Relaxed structures from a DFT study of interstitial Cu at the coherent twin boundary on (111) in InAs (F-43m)

They can include metastable forms and reference structures, such as a clean host or a free molecule. Learned potentials proposed many of the starting structures, and made any amorphous part.

A guest at one site (As120CuIn120, charge +1), relaxed in r2SCAN:
241
Lattice="12.9594 -7.4821 0 0 14.9643 0 0 0 35.287" pbc="T T T"
As 10.755 -3.715 2.608
As 0.012 0.007 2.617
As 4.311 0.006 2.617
As 8.628 0.013 2.631
As 12.956 -0.018 2.631
Cu 2.161 1.248 2.64
As 2.16 3.731 2.618
As 10.818 3.748 2.631
As 6.525 3.767 2.608
As 4.325 7.465 2.631
As 8.654 7.495 2.631
As 2.16 11.172 2.608
As 6.463 11.23 2.631
In 10.786 -1.234 3.531
In 8.66 2.502 3.531
In 12.956 2.475 3.53
In 6.496 6.249 3.531
In 4.325 9.958 3.53
In 8.621 9.983 3.531
In 12.86 -4.928 3.573
In 6.51 -1.261 3.569
In 4.421 2.553 3.573
In 10.773 6.221 3.569
In 2.162 6.269 3.569
In 2.162 13.601 3.573
As 8.635 -4.983 6.169
As 12.951 -4.982 6.194
As 6.472 -1.241 6.195
As 10.794 -1.243 6.169
As 4.33 2.501 6.194
As 8.646 2.499 6.169
As 2.161 6.226 6.195
As 6.487 6.239 6.169
As 10.809 6.241 6.194
As 0.001 9.97 6.169
As 4.32 9.97 6.169
As 2.161 13.707 6.194
In 10.786 -6.226 7.079
In 8.641 -2.493 7.069
In 12.947 -2.484 7.079
In 2.161 1.248 7.055
In 10.801 1.248 7.069
In 6.496 1.256 7.079
In 4.335 4.998 7.079
In 8.64 4.989 7.069
In 2.161 8.731 7.069
In 6.481 8.731 7.069
In 0 12.455 7.079
In 4.322 12.455 7.079
As 10.797 -6.233 9.722
As 4.321 -2.495 9.722
As 8.64 -2.493 9.715
As 12.958 -2.491 9.722
As 2.16 1.248 9.704
As 6.483 1.249 9.722
As 10.8 1.248 9.715
As 4.322 4.991 9.722
As 8.64 4.989 9.715
As 2.16 8.731 9.715
As 6.48 8.73 9.715
As 0 12.469 9.722
In 8.637 -4.986 10.602
In 2.16 -1.245 10.597
In 6.481 -1.247 10.601
In 10.797 -1.244 10.602
In 0.001 2.495 10.597
In 4.319 2.495 10.597
In 8.643 2.496 10.602
In 2.16 6.238 10.601
In 6.482 6.238 10.602
In 10.798 6.235 10.601
In 0 9.974 10.602
In 4.32 9.974 10.603
As 8.639 -4.986 13.24
As 2.16 -1.244 13.236
As 6.48 -1.246 13.239
As 10.799 -1.245 13.24
As 0.002 2.495 13.236
As 4.319 2.495 13.236
As 8.641 2.496 13.24
As 2.16 6.237 13.239
As 6.481 6.237 13.24
As 10.8 6.237 13.239
As 0 9.977 13.24
As 4.32 9.977 13.24
In 6.479 -3.739 14.121
In 10.8 -3.74 14.118
In 0 0.001 14.119
In 4.32 0.001 14.119
In 8.639 0.002 14.121
In 2.16 3.742 14.119
In 6.479 3.742 14.118
In 10.8 3.743 14.121
In 0 7.483 14.121
In 4.32 7.483 14.12
In 8.64 7.484 14.121
In 2.16 11.225 14.118
As 6.48 -3.74 16.761
As 10.8 -3.74 16.759
As 0 0.001 16.759
As 4.32 0.001 16.759
As 8.639 0.001 16.761
As 2.16 3.742 16.759
As 6.479 3.742 16.759
As 10.8 3.742 16.761
As 0 7.483 16.761
As 4.32 7.483 16.761
As 8.64 7.484 16.761
As 2.16 11.225 16.759
In 10.8 -6.234 17.639
In 4.319 -2.493 17.639
In 8.64 -2.493 17.639
In 2.16 1.248 17.639
In 6.479 1.248 17.639
In 10.799 1.248 17.64
In 0 4.989 17.639
In 4.319 4.989 17.639
In 8.639 4.989 17.639
In 2.16 8.731 17.639
In 6.479 8.73 17.64
In 0 12.472 17.639
As 10.799 -6.234 20.282
As 4.319 -2.493 20.282
As 8.64 -2.493 20.282
As 2.16 1.248 20.282
As 6.479 1.248 20.282
As 10.799 1.248 20.282
As 0 4.989 20.282
As 4.319 4.989 20.282
As 8.639 4.989 20.282
As 2.16 8.73 20.282
As 6.479 8.73 20.282
As 0 12.471 20.282
In 8.639 -4.988 21.159
In 2.159 -1.247 21.159
In 6.479 -1.247 21.159
In 10.799 -1.247 21.159
In -0.001 2.495 21.159
In 4.319 2.495 21.159
In 8.639 2.495 21.159
In 2.159 6.236 21.159
In 6.479 6.236 21.159
In 10.799 6.235 21.159
In -0.001 9.977 21.159
In 4.319 9.977 21.159
As 8.639 -4.988 23.803
As 2.159 -1.247 23.803
As 6.479 -1.247 23.803
As 10.799 -1.247 23.803
As -0.001 2.495 23.803
As 4.32 2.495 23.803
As 8.639 2.495 23.803
As 2.159 6.236 23.803
As 6.479 6.235 23.803
As 10.799 6.235 23.803
As 0 9.977 23.803
As 4.319 9.976 23.803
In 6.479 -3.741 24.683
In 10.798 -3.741 24.684
In -0.001 0 24.683
In 4.319 0 24.683
In 8.639 0 24.683
In 2.159 3.741 24.683
In 6.479 3.741 24.684
In 10.799 3.741 24.683
In -0.001 7.482 24.683
In 4.319 7.482 24.683
In 8.639 7.482 24.683
In 2.159 11.223 24.684
As 6.479 -3.741 27.339
As 10.798 -3.74 27.34
As 0 0 27.339
As 4.32 0 27.339
As 8.64 0.001 27.339
As 2.16 3.741 27.339
As 6.481 3.742 27.34
As 10.8 3.741 27.339
As -0.001 7.482 27.339
As 4.32 7.482 27.339
As 8.639 7.483 27.339
As 2.16 11.222 27.34
In 8.639 -4.988 28.213
In 2.16 -1.247 28.21
In 6.48 -1.247 28.21
In 10.799 -1.246 28.213
In 0 2.495 28.21
In 4.321 2.495 28.21
In 8.641 2.494 28.213
In 2.16 6.236 28.21
In 6.481 6.236 28.213
In 10.8 6.235 28.21
In 0 9.976 28.213
In 4.321 9.975 28.213
As 8.637 -4.988 30.862
As 12.957 -4.987 30.859
As 6.48 -1.247 30.858
As 10.798 -1.245 30.862
As 4.322 2.495 30.859
As 8.642 2.495 30.862
As 2.16 6.235 30.858
As 6.481 6.237 30.862
As 10.799 6.235 30.858
As -0.001 9.974 30.862
As 4.321 9.974 30.862
As 2.16 13.715 30.859
In 4.322 -2.495 31.728
In 8.639 -2.493 31.733
In 2.16 1.247 31.719
In 6.482 1.246 31.728
In 10.8 1.247 31.741
In 0 4.99 31.728
In 4.32 4.99 31.728
In 8.641 4.989 31.733
In 2.16 8.728 31.733
In 6.48 8.729 31.741
In 10.798 8.728 31.728
In -0.001 12.469 31.728
As 8.637 -2.492 34.385
As 12.957 -2.489 34.38
As 2.16 1.247 34.378
As 6.486 1.247 34.38
As 10.8 1.247 34.395
As 4.323 4.993 34.38
As 8.643 4.99 34.385
As 12.957 4.983 34.38
As 2.16 8.726 34.385
As 6.48 8.729 34.395
As 10.794 8.729 34.38
As 4.323 12.465 34.38
In 10.8 -3.741 35.244
In 4.328 -0.004 35.236
In 2.16 3.75 35.237
In 6.481 3.741 35.244
In 12.953 7.478 35.236
In 2.161 11.223 35.244
In 6.482 -3.74 35.267
In 8.641 -0.002 35.266
In 10.798 3.742 35.267
In 0.003 7.484 35.266
In 4.319 7.484 35.266
In 8.64 7.48 35.266

A guest at one site (As120CuIn120, charge +1), relaxed in r2SCAN:
241
Lattice="12.9594 -7.4821 0 0 14.9643 0 0 0 35.287" pbc="T T T"
As 6.48 -3.741 2.63
As 10.799 -3.74 2.631
As 0 0 2.63
As 4.321 0 2.63
As 8.64 0.001 2.63
As 2.16 3.742 2.63
As 6.481 3.742 2.631
As 10.8 3.741 2.63
As 0 7.482 2.63
As 4.321 7.482 2.63
As 8.64 7.483 2.63
As 2.16 11.222 2.631
In 8.639 -4.988 3.504
In 2.161 -1.247 3.502
In 6.481 -1.247 3.503
In 10.8 -1.245 3.504
In 0 2.495 3.502
In 4.321 2.495 3.502
In 8.642 2.495 3.504
In 2.161 6.236 3.503
In 6.481 6.237 3.504
In 10.8 6.235 3.503
In 0 9.976 3.504
In 4.321 9.976 3.504
As 8.638 -4.988 6.153
As 2.161 -1.248 6.151
As 6.483 -1.248 6.152
As 10.8 -1.244 6.153
As -0.001 2.496 6.151
As 4.322 2.496 6.151
As 8.643 2.494 6.153
As 2.161 6.238 6.152
As 6.481 6.238 6.153
As 10.798 6.234 6.152
As -0.001 9.975 6.153
As 4.322 9.975 6.153
In 10.799 -6.235 7.025
In 4.322 -2.495 7.025
In 8.643 -2.495 7.031
In 2.161 1.248 7.019
In 6.483 1.247 7.025
In 10.801 1.248 7.038
In 0.001 4.991 7.025
In 4.321 4.991 7.025
In 8.638 4.987 7.031
In 2.161 8.733 7.03
In 6.481 8.73 7.038
In 0 12.47 7.025
As 8.643 -2.495 9.691
As 12.957 -2.488 9.686
As 2.16 1.247 9.688
As 6.486 1.247 9.686
As 10.8 1.247 9.701
As 4.323 4.994 9.686
As 8.637 4.987 9.691
As 12.956 4.983 9.686
As 2.16 8.732 9.691
As 6.48 8.729 9.701
As 10.793 8.729 9.686
As 4.324 12.465 9.686
In 12.95 -4.983 10.541
In 6.48 -1.247 10.55
In 4.328 2.499 10.541
In 2.16 6.235 10.55
In 10.799 6.235 10.55
In 2.16 13.707 10.541
In 8.639 -4.986 10.572
In 10.797 -1.248 10.571
In 8.64 2.496 10.572
In 6.482 6.234 10.571
In 0.001 9.974 10.572
In 4.318 9.974 10.572
As 6.524 -1.272 13.199
As 10.818 -1.252 13.222
As 2.161 -1.235 13.208
Cu 2.161 1.247 13.218
As 0.01 2.489 13.208
As 4.311 2.489 13.208
As 8.627 2.482 13.222
As 12.956 2.512 13.222
As 6.463 6.23 13.222
As 10.756 6.21 13.2
As 2.16 6.286 13.199
As 4.324 9.995 13.222
As 8.654 9.964 13.222
In 8.658 -0.006 14.121
In 12.956 0.019 14.121
In 10.785 3.729 14.121
In 4.324 7.501 14.121
In 8.622 7.476 14.121
In 6.495 11.211 14.121
In 10.772 -3.725 14.16
In 4.42 -0.058 14.164
In 6.507 3.757 14.16
In 2.16 3.856 14.164
In 12.86 7.425 14.164
In 2.16 11.192 14.16
As 6.487 -3.744 16.761
As 10.808 -3.746 16.787
As 4.33 -0.006 16.787
As 8.646 -0.004 16.761
As 6.471 3.736 16.787
As 10.793 3.738 16.761
As 2.16 3.752 16.786
As 0.001 7.49 16.761
As 4.319 7.49 16.761
As 8.634 7.478 16.761
As 12.95 7.477 16.786
As 2.16 11.233 16.787
In 2.16 1.247 17.641
In 4.334 -2.503 17.666
In 8.639 -2.494 17.656
In 6.495 1.239 17.666
In 10.799 1.247 17.655
In -0.001 5.005 17.665
In 4.32 5.005 17.666
In 8.64 4.988 17.656
In 12.945 4.979 17.666
In 2.16 8.728 17.656
In 6.48 8.729 17.655
In 10.784 8.721 17.665
As 4.322 -2.496 20.3
As 8.641 -2.495 20.294
As 2.16 1.247 20.281
As 6.482 1.246 20.3
As 10.799 1.247 20.293
As 0 4.991 20.3
As 4.32 4.991 20.3
As 8.638 4.987 20.294
As 12.957 4.987 20.3
As 2.16 8.731 20.294
As 6.48 8.729 20.293
As 10.797 8.728 20.3
In 2.159 -1.246 21.174
In 6.482 -1.249 21.182
In 10.797 -1.245 21.18
In 0 2.493 21.174
In 4.318 2.493 21.174
In 8.642 2.494 21.18
In 12.958 2.492 21.18
In 2.159 6.239 21.182
In 6.481 6.237 21.18
In 10.796 6.233 21.182
In 4.32 9.974 21.18
In 8.637 9.976 21.18
As 8.639 -4.988 23.817
As 2.159 -1.246 23.812
As 6.48 -1.247 23.818
As 10.799 -1.247 23.817
As 0 2.493 23.812
As 4.318 2.493 23.812
As 8.64 2.494 23.817
As 2.159 6.236 23.818
As 6.479 6.236 23.817
As 10.798 6.235 23.818
As -0.001 9.976 23.817
As 4.32 9.976 23.817
In 6.479 -3.742 24.705
In 10.799 -3.742 24.701
In 0 0 24.701
In 4.319 0 24.701
In 8.639 0 24.705
In 2.159 3.74 24.701
In 6.478 3.74 24.701
In 10.799 3.741 24.705
In -0.001 7.482 24.705
In 4.319 7.482 24.705
In 8.639 7.482 24.705
In 2.159 11.224 24.701
As 6.48 -3.741 27.354
As 10.8 -3.741 27.351
As 0 0 27.351
As 4.319 0 27.351
As 8.64 0 27.354
As 2.16 3.741 27.351
As 6.479 3.741 27.351
As 10.799 3.741 27.354
As 0 7.482 27.354
As 4.32 7.482 27.354
As 8.639 7.482 27.354
As 2.16 11.224 27.351
In 8.64 -4.987 28.231
In 2.16 -1.246 28.23
In 6.479 -1.246 28.231
In 10.8 -1.247 28.231
In 0 2.494 28.23
In 4.32 2.494 28.23
In 8.639 2.495 28.231
In 2.16 6.235 28.231
In 6.48 6.235 28.231
In 10.8 6.236 28.231
In 0.001 9.977 28.231
In 4.32 9.977 28.231
As 8.64 -4.988 30.873
As 2.16 -1.247 30.872
As 6.479 -1.247 30.873
As 10.799 -1.247 30.873
As 0 2.494 30.872
As 4.319 2.494 30.872
As 8.639 2.494 30.873
As 2.16 6.235 30.873
As 6.48 6.235 30.873
As 10.8 6.236 30.873
As 0 9.977 30.873
As 4.319 9.977 30.873
In 10.8 -6.234 31.75
In 4.32 -2.494 31.75
In 8.639 -2.493 31.75
In 2.16 1.247 31.75
In 6.48 1.248 31.75
In 10.8 1.247 31.749
In 0 4.988 31.75
In 4.32 4.988 31.75
In 8.64 4.989 31.75
In 2.16 8.729 31.75
In 6.48 8.73 31.749
In 0 12.471 31.75
As 10.8 -6.234 34.395
As 4.319 -2.494 34.395
As 8.639 -2.494 34.395
As 2.16 1.247 34.395
As 6.48 1.248 34.395
As 10.8 1.247 34.394
As 0 4.988 34.395
As 4.32 4.988 34.395
As 8.64 4.989 34.395
As 2.16 8.729 34.395
As 6.48 8.73 34.394
As 0.001 12.47 34.395
In 6.48 -3.741 35.27
In 10.8 -3.74 35.271
In 0 0.001 35.27
In 4.32 0.001 35.27
In 8.64 0.001 35.27
In 2.16 3.742 35.27
In 6.481 3.742 35.271
In 10.8 3.742 35.27
In 0 7.483 35.27
In 4.32 7.483 35.27
In 8.64 7.483 35.27
In 2.16 11.223 35.271

A guest at one site (As120CuIn120, charge +1), relaxed in r2SCAN:
241
Lattice="12.9594 -7.4821 0 0 14.9643 0 0 0 35.287" pbc="T T T"
As 6.48 -3.741 2.629
As 10.799 -3.738 2.627
As 0.001 0 2.624
As 4.324 0 2.627
As 8.64 0 2.624
As 2.162 3.744 2.627
As 6.48 3.741 2.629
As 10.799 3.739 2.627
As 0.001 7.482 2.629
As 4.321 7.482 2.624
As 8.637 7.482 2.627
As 2.162 11.221 2.627
In 8.641 -4.988 3.499
In 2.162 -1.247 3.49
In 6.484 -1.246 3.5
In 10.799 -1.244 3.501
In 0.001 2.496 3.49
In 4.321 2.494 3.499
In 8.639 2.492 3.501
In 2.163 6.238 3.5
In 6.478 6.236 3.501
In 10.799 6.235 3.49
In 0.001 9.977 3.499
In 4.322 9.974 3.501
As 2.163 -1.248 6.14
As 0.001 2.497 6.14
As 10.798 6.234 6.14
As 8.637 -4.986 6.151
As 6.487 -1.246 6.151
As 10.797 -1.241 6.151
As 4.324 2.496 6.151
As 8.638 2.489 6.151
As 2.164 6.241 6.151
As 6.474 6.236 6.151
As 0.001 9.973 6.151
As 4.323 9.971 6.151
In 10.8 -6.234 7.006
In 4.324 -2.495 7.009
In 8.644 -2.495 7.036
In 2.162 1.248 7.006
In 6.478 1.245 7.036
In 10.8 1.251 7.036
In 0.001 4.992 7.009
In 4.317 4.987 7.036
In 8.638 4.987 7.009
In 2.162 8.734 7.036
In 6.484 8.727 7.036
In 0.001 12.47 7.006
As 10.818 -6.245 9.681
As 4.371 -2.523 9.67
As 8.66 -2.501 9.697
As 2.142 1.237 9.681
As 6.464 1.234 9.697
As 10.796 1.268 9.697
As 0.001 5.047 9.67
As 4.301 4.981 9.697
As 8.59 4.959 9.671
As 6.496 8.716 9.697
As 2.164 8.75 9.697
As 0.001 12.491 9.682
Cu 0.001 0 9.813
In 8.618 -4.976 10.632
In 2.273 -1.312 10.641
In 6.501 -1.254 10.596
In 10.795 -1.225 10.596
In 4.341 2.506 10.632
In 8.623 2.479 10.596
In 0 2.625 10.641
In 6.459 6.228 10.596
In 10.687 6.17 10.641
In 2.164 6.257 10.596
In 0 9.951 10.632
In 4.336 9.962 10.596
As 6.487 -1.251 13.235
As 10.801 -1.239 13.235
As 8.633 2.491 13.235
As 2.16 6.244 13.235
As 6.474 6.231 13.235
As 4.328 9.973 13.235
As 8.65 -4.994 13.26
As 2.173 -1.254 13.262
As 0 2.508 13.262
As 4.31 2.488 13.26
As 10.788 6.228 13.262
As 0 9.988 13.26
In 6.481 -3.741 14.129
In 10.798 -3.723 14.141
In 0 0 14.11
In 4.336 -0.008 14.141
In 8.64 0 14.129
In 6.479 3.741 14.129
In 10.785 3.731 14.141
In 2.162 3.759 14.14
In 0 7.483 14.129
In 4.32 7.482 14.129
In 8.623 7.474 14.141
In 2.175 11.213 14.14
As 6.482 -3.742 16.767
As 10.799 -3.738 16.775
As 0 0 16.752
As 4.323 -0.001 16.775
As 8.64 0 16.767
As 2.16 3.745 16.775
As 6.478 3.74 16.767
As 10.797 3.739 16.775
As 0 7.484 16.767
As 4.32 7.482 16.767
As 8.637 7.481 16.775
As 2.163 11.221 16.775
In 10.801 -6.236 17.647
In 2.158 1.246 17.647
In 0 12.472 17.647
In 4.323 -2.496 17.656
In 8.637 -2.492 17.655
In 6.482 1.248 17.655
In 10.798 1.244 17.655
In 0 4.992 17.656
In 4.322 4.99 17.655
In 8.636 4.986 17.656
In 2.16 8.726 17.655
In 6.477 8.73 17.655
As 10.8 -6.236 20.286
As 4.321 -2.495 20.294
As 8.639 -2.494 20.293
As 2.159 1.246 20.286
As 6.48 1.247 20.293
As 10.799 1.246 20.293
As 0 4.989 20.294
As 4.32 4.988 20.293
As 8.638 4.987 20.294
As 2.16 8.728 20.293
As 6.479 8.729 20.293
As 0 12.471 20.286
In 8.64 -4.989 21.17
In 2.159 -1.247 21.17
In 6.479 -1.247 21.174
In 10.799 -1.247 21.174
In -0.001 2.493 21.17
In 4.318 2.493 21.171
In 8.639 2.493 21.174
In 2.16 6.235 21.174
In 6.479 6.235 21.174
In 10.799 6.235 21.17
In -0.001 9.977 21.17
In 4.319 9.975 21.174
As 8.64 -4.989 23.81
As 2.159 -1.247 23.81
As 6.479 -1.247 23.813
As 10.799 -1.247 23.813
As 0 2.493 23.81
As 4.319 2.493 23.81
As 8.639 2.494 23.813
As 2.16 6.235 23.813
As 6.479 6.235 23.813
As 10.799 6.235 23.81
As 0 9.977 23.81
As 4.319 9.976 23.813
In 6.48 -3.742 24.696
In 10.799 -3.742 24.696
In -0.001 -0.001 24.696
In 4.318 -0.001 24.696
In 8.639 -0.001 24.698
In 2.159 3.74 24.696
In 6.478 3.74 24.696
In 10.799 3.741 24.696
In -0.001 7.482 24.696
In 4.319 7.482 24.698
In 8.639 7.481 24.696
In 2.159 11.223 24.696
As 6.48 -3.741 27.348
As 10.8 -3.741 27.348
As 0 0 27.348
As 4.319 0 27.348
As 8.64 0 27.349
As 2.16 3.741 27.348
As 6.479 3.741 27.348
As 10.8 3.741 27.348
As 0 7.482 27.348
As 4.32 7.482 27.349
As 8.64 7.482 27.348
As 2.16 11.223 27.348
In 8.64 -4.988 28.224
In 2.16 -1.247 28.225
In 6.48 -1.247 28.225
In 10.8 -1.247 28.225
In 0 2.494 28.225
In 4.32 2.494 28.224
In 8.64 2.495 28.225
In 2.16 6.235 28.225
In 6.48 6.235 28.225
In 10.8 6.235 28.225
In 0 9.977 28.224
In 4.32 9.977 28.225
As 8.64 -4.988 30.868
As 2.16 -1.247 30.869
As 6.479 -1.247 30.869
As 10.8 -1.248 30.869
As 0 2.494 30.869
As 4.32 2.494 30.868
As 8.64 2.494 30.869
As 2.16 6.235 30.869
As 6.48 6.235 30.869
As 10.8 6.235 30.869
As 0 9.976 30.868
As 4.32 9.976 30.869
In 10.8 -6.235 31.744
In 4.32 -2.494 31.744
In 8.64 -2.494 31.743
In 2.161 1.247 31.744
In 6.48 1.247 31.743
In 10.8 1.247 31.743
In 0 4.988 31.744
In 4.321 4.988 31.743
In 8.64 4.988 31.744
In 2.16 8.729 31.743
In 6.48 8.73 31.743
In 0 12.47 31.744
As 10.799 -6.235 34.391
As 4.32 -2.494 34.392
As 8.639 -2.494 34.39
As 2.161 1.247 34.391
As 6.48 1.248 34.39
As 10.8 1.246 34.39
As 0 4.988 34.392
As 4.321 4.988 34.39
As 8.64 4.988 34.392
As 2.16 8.729 34.39
As 6.48 8.73 34.39
As 0 12.469 34.391
In 6.481 -3.741 35.266
In 10.799 -3.74 35.264
In 0.001 0 35.261
In 4.322 0.001 35.264
In 8.64 0 35.262
In 2.162 3.742 35.264
In 6.48 3.741 35.266
In 10.8 3.74 35.264
In 0.001 7.482 35.266
In 4.321 7.482 35.262
In 8.639 7.483 35.264
In 2.161 11.222 35.264

A guest at one site (As120CuIn120, charge +1), relaxed in r2SCAN:
241
Lattice="12.9594 -7.4821 0 0 14.9643 0 0 0 35.287" pbc="T T T"
As 6.479 -3.736 2.627
As 10.799 -3.732 2.63
As 0.001 0.007 2.633
As 4.32 0.007 2.634
As 8.639 0.007 2.627
As 2.161 3.749 2.631
As 6.481 3.75 2.63
As 10.802 3.746 2.627
As 0 7.491 2.628
As 4.321 7.491 2.628
As 8.642 7.489 2.627
As 2.161 11.237 2.637
In 8.64 -4.981 3.5
In 2.161 -1.234 3.517
In 6.482 -1.243 3.499
In 10.8 -1.237 3.5
In 0 2.503 3.501
In 4.322 2.503 3.501
In 8.642 2.501 3.5
In 2.161 6.246 3.499
In 6.482 6.245 3.5
In 10.8 6.239 3.499
In 0.002 9.985 3.506
In 4.319 9.984 3.506
As 8.639 -4.978 6.148
As 6.481 -1.247 6.148
As 10.795 -1.231 6.149
As 8.642 2.504 6.148
As 2.161 6.249 6.148
As 10.8 6.235 6.148
As 6.486 6.251 6.149
As 12.946 -4.968 6.158
As 2.161 -1.232 6.176
As 4.336 2.514 6.157
As 0.005 9.986 6.154
As 4.317 9.986 6.154
In 4.326 -2.488 7.04
In 8.643 -2.487 7.033
In 12.957 -2.468 7.024
In 6.491 1.245 7.021
In 2.161 1.282 6.991
In 10.802 1.261 7.033
In 4.325 5.014 7.024
In 8.639 4.995 7.033
In 12.956 4.994 7.04
In 2.161 8.738 7.042
In 6.48 8.743 7.033
In 10.79 8.727 7.02
As 8.641 -2.494 9.692
As 12.951 -2.468 9.683
As 2.16 1.234 9.716
As 6.521 1.211 9.681
As 10.803 1.256 9.691
As 4.329 5.014 9.684
As 8.639 4.988 9.692
As 12.958 4.976 9.697
As 2.16 8.717 9.701
As 6.477 8.738 9.691
As 10.759 8.693 9.681
As 4.322 12.458 9.697
In 12.859 -4.959 10.509
In 4.421 2.523 10.509
In 8.628 -4.981 10.579
In 6.477 -1.274 10.592
In 10.786 -1.231 10.57
In 8.651 2.501 10.579
In 2.16 6.226 10.588
In 10.802 6.208 10.592
In 6.493 6.251 10.57
In 0.005 9.966 10.584
In 4.315 9.966 10.584
In 2.16 13.681 10.586
Cu 2.161 2.087 12.048
As 8.652 -4.993 13.223
As 6.488 -1.257 13.231
As 10.806 -1.221 13.215
As 0.008 2.476 13.227
As 4.313 2.476 13.227
As 8.629 2.489 13.223
As 12.955 2.501 13.227
As 10.792 6.225 13.231
As 2.16 6.264 13.231
As 6.474 6.261 13.215
As 4.325 9.983 13.227
As 2.16 13.708 13.231
In 10.771 -3.692 14.117
In 4.328 -0.033 14.131
In 8.635 0 14.123
In 12.958 0.019 14.128
In 10.792 3.733 14.122
In 6.509 3.789 14.117
In 12.952 7.449 14.131
In 4.322 7.501 14.127
In 8.644 7.482 14.123
In 2.16 11.211 14.125
In 6.488 11.216 14.122
In 2.16 3.825 14.207
As 10.809 -3.751 16.754
As 4.323 -0.012 16.766
As 8.644 -0.007 16.76
As 2.16 3.729 16.815
As 6.47 3.731 16.754
As 10.796 3.734 16.761
As 0 7.482 16.765
As 4.32 7.482 16.765
As 8.636 7.475 16.76
As 12.956 7.471 16.766
As 2.16 11.217 16.763
As 6.484 11.216 16.761
In 8.643 -2.502 17.643
In 6.484 1.236 17.646
In 8.636 4.98 17.643
In 10.796 8.718 17.646
In 12.95 -2.487 17.659
In 2.16 1.216 17.657
In 10.798 1.243 17.652
In 4.329 4.995 17.659
In 12.957 4.975 17.65
In 2.16 8.727 17.654
In 6.481 8.725 17.652
In 4.322 12.457 17.65
As 8.643 -2.498 20.283
As 12.958 -2.496 20.295
As 2.16 1.241 20.293
As 6.481 1.244 20.285
As 10.799 1.244 20.29
As 4.321 4.986 20.295
As 8.636 4.984 20.283
As 2.16 8.727 20.292
As 6.48 8.726 20.29
As 10.798 8.726 20.285
As -0.001 12.466 20.289
As 4.321 12.466 20.289
In 12.957 -4.993 21.171
In 6.482 -1.251 21.167
In 10.797 -1.249 21.175
In 4.321 2.489 21.171
In 8.639 2.491 21.171
In 2.159 6.234 21.174
In 6.481 6.233 21.175
In 10.797 6.231 21.167
In -0.001 9.973 21.173
In 4.32 9.973 21.173
In 8.639 9.973 21.171
In 2.159 13.71 21.173
As 8.64 -4.989 23.81
As 6.48 -1.249 23.807
As 10.798 -1.248 23.813
As -0.001 2.492 23.81
As 4.32 2.492 23.81
As 8.639 2.493 23.81
As 2.159 6.233 23.812
As 6.48 6.234 23.813
As 10.798 6.234 23.807
As -0.001 9.975 23.812
As 4.32 9.975 23.812
As 2.159 13.715 23.812
In 6.48 -3.742 24.696
In 10.799 -3.743 24.697
In 4.32 -0.003 24.695
In 8.638 -0.001 24.697
In 2.159 3.739 24.697
In 6.479 3.739 24.697
In 10.798 3.74 24.696
In -0.001 7.481 24.698
In 4.319 7.481 24.698
In 8.64 7.481 24.697
In 12.958 7.48 24.695
In 2.159 11.221 24.698
As 6.48 -3.74 27.348
As 10.8 -3.74 27.348
As 0 0.001 27.347
As 4.32 0.001 27.347
As 8.639 0.001 27.348
As 2.16 3.742 27.348
As 6.479 3.742 27.348
As 10.799 3.742 27.348
As 0 7.483 27.349
As 4.32 7.483 27.349
As 8.64 7.483 27.348
As 2.16 11.224 27.349
In 8.64 -4.987 28.226
In 2.16 -1.245 28.225
In 6.48 -1.246 28.227
In 10.8 -1.246 28.226
In 0.001 2.495 28.226
In 4.32 2.495 28.226
In 8.64 2.495 28.226
In 2.16 6.237 28.227
In 6.48 6.236 28.226
In 10.8 6.236 28.227
In 0 9.978 28.226
In 4.321 9.978 28.226
As 8.64 -4.985 30.87
As 2.16 -1.243 30.869
As 6.48 -1.244 30.87
As 10.8 -1.244 30.869
As 0 2.497 30.869
As 4.319 2.497 30.869
As 8.639 2.497 30.87
As 2.16 6.24 30.871
As 6.48 6.238 30.869
As 10.8 6.238 30.87
As 0 9.98 30.87
As 4.32 9.98 30.87
In 10.801 -6.232 31.746
In 4.32 -2.49 31.747
In 8.64 -2.491 31.746
In 2.16 1.251 31.746
In 6.479 1.251 31.746
In 10.8 1.25 31.745
In 0.001 4.992 31.746
In 4.32 4.992 31.746
In 8.64 4.991 31.746
In 2.16 8.735 31.748
In 6.48 8.732 31.745
In 0.001 12.474 31.747
As 10.801 -6.23 34.393
As 4.32 -2.488 34.394
As 8.64 -2.489 34.393
As 2.16 1.253 34.393
As 6.479 1.252 34.393
As 10.8 1.252 34.391
As 0.001 4.994 34.393
As 4.319 4.994 34.393
As 8.64 4.993 34.393
As 2.16 8.738 34.395
As 6.48 8.734 34.391
As 0.001 12.477 34.394
In 6.48 -3.736 35.266
In 10.801 -3.735 35.267
In 0.002 0.006 35.27
In 4.319 0.006 35.27
In 8.64 0.006 35.265
In 2.161 3.747 35.268
In 6.479 3.747 35.267
In 10.801 3.746 35.266
In 0.001 7.489 35.267
In 4.32 7.489 35.267
In 8.641 7.488 35.265
In 2.161 11.233 35.273
